[RPA@r²SCAN] Co4Nb3V in I4/mmm, No. 139: formation energy referenced to the P4/mmm phases of CoV and CoNb = 19.51 meV per atom